1. tellurium-doped tetragonal-phase HfO<sub>2</sub> (P42/nmc), doping level 3.12% of cation sites, relaxed lattice parameters and positions (zero stress), one Hf<sub>31</sub>TeO<sub>64</sub> SQS, no configurational averaging: LDA (remark: not checked against measurements; the cell is held, and may deform if free) average high-frequency dielectric constant ε<sub>∞</sub> 5.34